DFT results

Q: What does r2SCAN meta-GGA give for Pb2ZrSnO6 [Pmm2] (+1.5% uniaxial strain along [100])?
A: The computed band gap Eg is 3.20 eV.